First-principles data

1. O₆Si₂Ti (space group C2): rigid-ion Morse (force field) lowest zone-centre optic mode frequency (negative when imaginary) 118.4 1/cm
2. iron(II) bromide, isolated sheet, +2% equibiaxial in-plane strain: r2SCAN meta-GGA lowest zone-centre optic mode frequency (negative when imaginary) -32.11 1/cm
3. Al₆SSe₅ (space group Cm): MACE-MPA-0+D3(BJ) (machine-learned potential) lowest zone-centre optic mode frequency (negative when imaginary) 65.83 1/cm
4. Al3As2Sb (space group P3m1), -4.5% biaxial strain in the (11-20) plane, other dimensions held: PET-OMat-S+D3(BJ) (machine-learned potential) lowest zone-centre optic mode frequency (negative when imaginary) 31.12 1/cm
5. MoS₄Zr (space group P-6m2): PBE+D3(BJ) lowest zone-centre optic mode frequency (negative when imaginary) 26.53 1/cm
6. alpha-cristobalite SiO2 (space group P41212): SevenNet-l3i5 (machine-learned potential) lowest zone-centre optic mode frequency (negative when imaginary) 27.99 1/cm
7. CdO₄Zn₃ (space group Imm2): SevenNet-0 (machine-learned potential) lowest zone-centre optic mode frequency (negative when imaginary) -157.9 1/cm
8. In4P3As (space group Amm2): GFN1-xTB (tight binding) lowest zone-centre optic mode frequency (negative when imaginary) 29.16 1/cm